## La2Al3Si (space group Pmm2, orthorhombic)
r2SCAN meta-GGA results
real part of the dielectric function at 633 nm: -1.1
imaginary part of the dielectric constant at a wavelength of 633 nm: 17

## K3MnPu2Se6 (space group C2/m)
r²SCAN+rVV10 results
abs(m_spin) on Mn (SOC): 4.47 μB
abs(m_spin) on Pu (SOC): 4.36 μB
total spin mag. moment incl. SO coupling: 13.72 μB per formula unit

## Na2Fe2Cl7 (space group P21)
HSE06 hybrid DFT results
maximum absolute local magnetic moment on Fe (atomic-sphere integration): 3.92 μB
maximum absolute local magnetic moment on Cl (atomic-sphere integration): 0.17 μB

## Cs2CeSc2S6 (space group C2/m, monoclinic)
r²SCAN+rVV10 results
electron effective mass for density of states calculations: 35 m₀
effective conduction band density of states (300 K): 5.3e+21 cm⁻³
energy difference between the first and second conduction bands: 0.15 eV
valence-band hole effective mass: 1.4 m₀
m*_DOS,h: 2.9 m₀
effective density of states at the valence band edge at 300 K: 1.2e+20 cm⁻³

## PtGeO4 (space group C2/m, monoclinic)
HSE06 hybrid DFT results
theoretical energy gap: 3.54 eV

## C14H13BN6ORuS (space group P-1, triclinic)
r²SCAN+rVV10 results
per-atom electron population of the occupied Ru(4d) states: 6.9
centre of gravity of the occupied Ru 4d states with respect to the top of the valence band: -2.43 eV
per-atom electron population of the occupied B(2p) states: 1.8
centre of gravity of the occupied B 2p states with respect to the top of the valence band: -5.88 eV
per-atom electron population of the occupied C(2p) states: 2.8
centre of gravity of the occupied C 2p states with respect to the top of the valence band: -5.38 eV

## TlCoZrS3 (space group P21/m, monoclinic)
r2SCAN meta-GGA results
nearest-neighbour Co–S distance: 2.28 Å
nearest-neighbour Zr–S distance: 2.51 Å
nearest-neighbour Tl–S distance: 3.13 Å

## Y2FeIr4P3 (space group P-4m2, tetragonal)
r2SCAN meta-GGA results
formation energy from the elements: -1.02 eV atom⁻¹

## RbNpIrO6 (space group Imma, orthorhombic)
r2SCAN meta-GGA results
energy above the ground-state hull: 58 meV per atom
energy of cohesion: 5.27 eV atom⁻¹
crystal density: 6.92 g/cm3
formation energy with SOC: -2.070 eV atom⁻¹

## MgZr2Pt (space group P4mm, tetragonal)
r2SCAN meta-GGA results
resistivity–mean free path product along the worst axis: 24.5 ×10⁻¹⁶ Ω m²

## Al2AmSe4 (space group Cccm)
r²SCAN+rVV10 results
mean Al Bader volume: 6.0 Å^3
mean Am Bader volume: 24.5 Å^3
mean Se Bader volume: 35.4 Å^3

## CuMg30CrO32 (space group P4/mmm, tetragonal)
r²SCAN+U results
energy separation between the spin-up and spin-down valence band maxima: 0.03 eV
energy of the other spin channel's band edge above the conduction band minimum: 0.79 eV